Computed values

* monoclinic ZrO2 (P21/c), F on O's site next to Mg on Zr's site, in its lowest form at each charge: DD-r2SCAN (remark: not checked against measurements) ΔV_rel (q = -1, E_F = E_V) 1.1 Å³, relaxation volume in charge state -1 with the Fermi level at the conduction band minimum 0.7 Å³, change in formation energy per unit tensile biaxial strain in the (001) plane for charge state -1 with the Fermi level at the valence band maximum 13 meV/%, strain derivative of the defect formation energy under uniaxial tension along [100], charge state -1, Fermi level at the VBM -50 meV/%
* amorphous Si₄₄O₆₆ cell representing SiOₓ at x = 1.5, reaction Si-Si + HCl → Si-Cl + H-Si of one molecule with one Si-Si bond, typical-bond average, N = 3: r2SCAN+rVV10 (remark: this method missed its lab check on reaction energies; the glass is a bond-switching model; many such bonds gave no path) reaction energy relative to the gas-phase molecule and the pristine glass (negative = exothermic) -0.14 eV
* rutile GeO₂, Ca at the Ge position: r2SCAN with HSE06 band edges (remark: a further charge may be stable) highest stable defect charge state 0.00 e, lowest stable charge state -2 e
* Si (Fd3̄m), S_Si at the 60° perfect dislocation, Burgers vector 1/2⟨110⟩, line along ⟨110⟩, glide plane (111), core structure: glide set, with a 5/7 ring and its core atoms paired along the line, one defect per 15.4 Å of line: r2SCAN (remark: this method missed its lab check; the clean dislocation would itself be charged) E_b to the dislocation (E_b > 0 attractive), E_F at midgap, q_core = 0, q_bulk = +1 1.76 eV